Crystal  Symmetry  Case  Theory  Remark  Result
In₄PAs₂Sb  Amm2, #38  neutral Sb on the P site, 32-atom cell, μi = μi(pure element)  r2SCAN+SOC  doubtful: it includes the strain energy of another functional's geometry  energy of formation -0.02 eV
NiZrSi₂ (100)  Pmn2₁, #31  5.8 Å thin film  DFT-PBEsol  -  mean distance to the closest neighbouring atom 2.427 Å; separation of the film's two opposite outermost atomic planes 4.120 Å; shortest interatomic contact 2.279 Å
NiAsP  Pca21  (010) surface, 16.7 Å film  DFT (r2SCAN)  -  work function φ 4.90 eV
ordered Sn₀.₁₂₅Si₀.₃₇₅Ge₀.₅  P4̄3m, #215  -  DFT (LDA)  -  formation enthalpy 0.06 eV atom⁻¹
Al₆CoIr₅  Cmmm, #65  -  DFT-PBE  -  electronic DOS in a window of about ±0.4 eV centered on the Fermi energy 0.250 states/eV per atom; spin polarisation of the electronic states near the Fermi level 26.06 %; highest spin magnetic moment among all atomic sites 0.669 μB
In₂CTe (112̄0)  R3m, #160  5.9 Å thin film  DFT-PBE  -  E_vac − E_VBM 4.44 eV
WP2  Cmc21  (010) surface, 11.1 Å film  DFT (LDA)  -  work function φ 5.10 eV
spinel ZnGa2O4  Fd-3m  neutral O vacancy, 28-atom cell  HSE06@PBE  -  calculated largest gap near EF 1.867 eV; calculated gap between the highest occupied and lowest unoccupied levels 1.867 eV